r²SCAN+rVV10 predicts that layered hexagonal (held flat) Al0.67Sc0.33N with Zn on 8.33% of the cation sites and Hf on 8.33% of the cation sites (stress-free, one quasi-random Al24Sc16Hf4Zn4N48 cell) (remark: not checked against measurements) has a relative energy with respect to the wurtzite phase of 45.7 meV per formula unit.
r²SCAN+rVV10 predicts that rock salt GaN with Zn on 25% of the cation sites and Sn on 25% of the cation sites (stress-free, one quasi-random Ga24Zn12Sn12N48 cell) (remark: this method missed its lab check) has a relative energy with respect to the wurtzite phase of 583.3 meV per formula unit.
LDA gives Cd-substituted ZnS in the layered hexagonal phase, kept flat, with Cd at 16.7% cation-site occupancy (zero pressure, one Zn40Cd8S48 SQS) (remark: not checked against measurements) a relative energy with respect to the wurtzite phase of 332.4 meV per formula unit.
GGA-PBEsol gives (Li, Ti) co-doped layered hexagonal AlN with 2.08% Li and 4.17% Ti on the cation sites, layers held flat (zero pressure, one Al45Ti2LiN48 SQS) (remark: not checked against measurements) a relative energy with respect to the wurtzite phase of 136.2 meV per formula unit.
r²SCAN+rVV10 predicts that rocksalt-structured ZnO with 8.33% of its cation sites taken by Na and 8.33% by Y (zero pressure, one Zn40Na4Y4O48 SQS) (remark: this method missed its lab check) has a relative energy with respect to the wurtzite phase of 44.1 meV per formula unit.
LDA predicts that (Sr, Ge) co-doped layered hexagonal GaN with 8.33% Sr and 8.33% Ge on the cation sites, layers held flat (zero pressure, one Ga40Sr4Ge4N48 SQS) (remark: not checked against measurements) has a relative energy with respect to the wurtzite phase of 437.6 meV per formula unit.
GGA-PBEsol predicts that layered hexagonal (held flat) AlN with Si on 8.33% of the cation sites and C on 8.33% of the anion sites (stress-free, one quasi-random Al44Si4C4N44 cell) (remark: not checked against measurements) has a relative energy with respect to the wurtzite phase of 234.9 meV per formula unit.
r²SCAN predicts that vacancy-compensated layered hexagonal ZnO (buckling fixed at zero, 4.17 cation% Na, 2.08% of O sites vacant) (zero pressure, one Zn46Na2O47 SQS) (remark: not checked against measurements) has a relative energy with respect to the wurtzite phase of 94.0 meV per formula unit.
GGA-PBEsol predicts that Sr/Hf co-doped zinc-blende AlN (8.33% Sr and 8.33% Hf, as fractions of cation sites) (zero pressure, one Al40Sr4Hf4N48 SQS) (remark: not checked against measurements) has a relative energy with respect to the wurtzite phase of 49.0 meV per formula unit.
GGA-PBEsol gives zinc-blende-type Zn0.67Mg0.33O alloyed with Sc, with cation-site fractions of 12.5% Sc and 6.25% compensating vacancies (zero pressure, one Zn23Mg16Sc6O48 SQS) (remark: not checked against measurements) a relative energy with respect to the wurtzite phase of 16.0 meV per formula unit.
r²SCAN gives rock salt AlN with Sr on 4.17% of the cation sites and Ge on 4.17% of the cation sites (stress-free, one quasi-random Al44Sr2Ge2N48 cell) (remark: the same calculation in r2SCAN+rVV10 missed its lab check) a relative energy with respect to the wurtzite phase of 462.3 meV per formula unit.
LDA predicts that zinc blende AlN with Mg on 8.33% of the cation sites and Ge on 8.33% of the cation sites (stress-free, one quasi-random Al40Mg4Ge4N48 cell) (remark: not checked against measurements) has a relative energy with respect to the wurtzite phase of 25.5 meV per formula unit.